Formula  Space group  Case  observed  Functional  Remark  Result
Cs3Ag2AuSb2  C2/m, #12  -  -  r2SCAN  -  ΔH_f -0.49 eV per atom
Sr3BiI3  R-3c, #167  -  -  HSE06  -  calculated minimum direct band gap 1.07 eV
AgAuHgP2  Cmcm, #63  -  -  r2SCAN+rVV10  -  ΔH_f -0.09 eV per atom
La2NiO4  Cmce, #64  -  -  r2SCAN+U  -  ΔH_f -3.04 eV per atom
half-Heusler MnPtSn  F-43m  -  -  r2SCAN  -  density ρ 10.25 g/cc; cohesive energy E_c 4.61 eV per atom; Fermi-level density of states 0.56 per eV per atom
V2Tc2O9  C2/m, #12  -  -  r2SCAN+U  -  magnetization M 0.00 Bohr magnetons per atom
Zn4TeS3  I-42m, #121  -  -  DD-r2SCANH with spin-orbit coupling  -  E_g^dir − E_g (DD-r2SCANH) 0.00 eV
NaLiAl2Te4  I-4, #82  -  -  DD-RSH-CAM with spin-orbit coupling  -  calculated excess of the smallest direct bandgap over the fundamental bandgap at the DD-RSH-CAM level 0.00 eV
Ba2Ni2O5  Fdd2, #43  -  -  PBEsol  -  density ρ 5.98 g/cc
Cs2SnI6  Fm-3m, #225  -  -  r2SCAN with spin-orbit coupling  -  VB-edge spin splitting Δ_v from r2SCAN 0.000 meV; r2SCAN Rashba coefficient α_R at the valence band maximum 0.00 eV Å; spin splitting at the bottom of the conduction band with the r2SCAN meta-GGA 0.000 meV; r2SCAN Rashba coefficient α_R at the CBM 0.00 eV Å; valence-band-edge valley splitting calculated with r²SCAN 0.000 meV
Mn4AsTe3  P-6m2, #187  -  -  r2SCAN  -  magnetization M 0.00 Bohr magnetons per atom
Heusler Co2MnSi  -  pair: Co Mn  -  PET-OMATPES, in a cluster expansion on structures that the potential relaxed and DFT didn't  or higher  disordering temperature from a cluster expansion fitted to a machine-learning potential 4000 K; temperature for complete loss of chemical long-range order from an MLIP cluster expansion (CE) 4000 K
Y3CHSe2  R3m, #160  -  -  r2SCAN  -  high-frequency dielectric constant ε_∞ (r2SCAN) 9.99
Na5Fe2O8  Cmm2, #35  -  -  r2SCAN+U  -  largest atom-resolved magnetic moment 2.36 μB; magnetisation μ_0M 0.00 T; energy change from FM to the most stable non-FM ordering -6 meV per magnetic atom
Na2Co3Al2O9  P-3m1  -  -  the learned potential PET-OMATPES, at its own relaxed structure and not DFT's  -  relaxed volume (MLIP only) 10.97 Å³ per atom; formation energy ΔE_f predicted by a machine-learned interatomic potential (MLIP) for its own relaxed structure -1.975 eV per atom; MLIP E_hull (MLIP-relaxed structure) 87 meV per atom
YThW2N6  R32, #155  -  -  r2SCAN  -  ΔH_f -1.24 eV per atom
skutterudite NdOs4Sb12  -  -  -  r2SCAN  -  ΔH_f -0.22 eV per atom
NaMnCrO4  Imma, #74  transition: Curie  -  r2SCAN+U fit to orders, mean field  -  mean-field T_C from exchange constants fitted to the energies of magnetic configurations 168 K
Pb2ZrSnO6  R3m, #160  -  -  HSE06 with spin-orbit coupling  -  E_g,dir − E_g (HSE06+SOC) 0.00 eV; HSE06 band gap reduction due to spin-orbit coupling 0.26 eV
TlSbF6  R-3, #148  -  -  PBE0  -  calculated minimum direct band gap 7.15 eV; density ρ 5.07 g/cc; energy relative to competing phases -181 meV per atom
FrFeF4  P-62m  -  -  r2SCAN+U  -  ΔH_f -2.81 eV per atom
Nb2Mn3Si  P63/mmc  -  -  r2SCAN  the magnetic order is undecided  largest atom-resolved magnetic moment 2.11 μB; magnetisation μ_0M 0.00 T; Fermi-level spin polarization magnitude 0.0 %; energy change from FM to the most stable non-FM ordering -42 meV per magnetic atom
K2Cr3S4  Cm, #8  -  -  r2SCAN  -  density ρ 2.79 g/cc; energy relative to competing phases 56 meV per atom; cohesive energy E_c 3.73 eV per atom
K3Ac2Te4I  P21/m  -  -  r2SCAN+rVV10  -  ΔH_f -1.65 eV per atom
Ru3As2P4  Pnnm, #58  -  -  r2SCAN  -  magnetization M 0.00 Bohr magnetons per atom
ZnIn3AsS4  P1, #1  -  -  r2SCAN  -  density ρ 4.40 g/cc; energy relative to competing phases 26 meV per atom; cohesive energy E_c 3.30 eV per atom
gamma′-Fe3PtN  -  -  -  r2SCAN  -  volume per atom 11.4 Å³ per atom
CaEu3N2  R3m, #160  -  -  r2SCAN  the magnetic order is undecided  largest atom-resolved magnetic moment 6.66 μB; magnetisation μ_0M 0.00 T; Fermi-level spin polarization magnitude 0.0 %; energy change from FM to the most stable non-FM ordering -1 meV per magnetic atom
Ba2CoH5  I4mm, #107  -  -  r2SCAN  -  volume per atom 15.3 Å³ per atom
SnBr2  P-3m1, #164  -  SnBr2 (Pnma): formation enthalpy = -256.9 kJ/mol, or -0.88752 eV/atom (298 K)  r2SCAN+rVV10  -  ΔH_f -0.78 eV per atom
Rb2Co3O2(SO4)2  C2/m, #12  -  -  r2SCAN  -  calculated minimum direct band gap 1.47 eV
NbRhSn  P63/mmc, #194  -  -  PBE  -  calculated bandgap 0.00 eV